Simulation summary

[HSE06] AlGaAu2Ca (P4/nmm), neutral Ga monovacancy, 30-atom cell: DOS within ~0.4 eV of E_F = 0.366 states/eV per atom
[HSEsol] MoWTa2S8 (Imm2), Br atom occupying a S lattice site (site 4 of 4), 1 in 16: DOS within ~0.4 eV of E_F = 0.298 states/eV per atom
[HSE06] AlPt3 (Pm-3m): DOS within ~0.4 eV of E_F = 0.481 states/eV per atom
[r2SCAN+D3(BJ)-ATM] ScPd2Cu (P4/mmm): DOS within ~0.4 eV of E_F = 0.358 states/eV per atom
[r2SCAN-L] Ga3Al4N3As4 (Imm2), Si substituting for As (site 2 of 4), 12.5% Si: DOS within ~0.4 eV of E_F = 0.126 states/eV per atom
[r2SCAN+SOC] Co4Ca3Si4 (I-42m): DOS within ~0.4 eV of E_F = 0.525 states/eV per atom
[r2SCAN+rVV10] 2H-TaSe2 (P63/mmc), I atom occupying a Se lattice site, 1 in 16 (remark: doubtful: the cells may differ in a second way, such as a distortion that only some of them made, so their differences needn't come from the stated change): DOS within ~0.4 eV of E_F = 0.486 states/eV per atom
[GFN1-xTB (tight binding)] SnNb6S8 (P-3): DOS within ~0.4 eV of E_F = 0.826 states/eV per atom
[PBEsol] InAgAu (I4mm), Mg atom occupying an In lattice site, 20% Mg: DOS within ~0.4 eV of E_F = 0.291 states/eV per atom
[r2SCAN] HfPt6Ag (P4/mmm): DOS within ~0.4 eV of E_F = 0.756 states/eV per atom
[r2SCAN] Pt3CaSi (I4mm): DOS within ~0.4 eV of E_F = 0.279 states/eV per atom
[r2SCAN] Bi4Se2S (R-3m), neutral Bi-on-Se antisite defect, 28-atom cell: DOS within ~0.4 eV of E_F = 0.198 states/eV per atom
[HSE06] CoSi4 (I4/mmm), In atom occupying a Si lattice site, 1 in 20: DOS within ~0.4 eV of E_F = 0.204 states/eV per atom
[optB88-vdW] HfSeTe (Cm), neutral Hf-on-Te antisite (site 3 of 3), 27-atom cell: DOS within ~0.4 eV of E_F = 0.462 states/eV per atom
[HISS] Al4Au3PtLa2 (P-4m2): DOS within ~0.4 eV of E_F = 0.434 states/eV per atom
[r2SCAN] PdSrP (P63/mmc), As atom occupying a P lattice site, 1 in 8 (remark: doubtful): DOS within ~0.4 eV of E_F = 0.489 states/eV per atom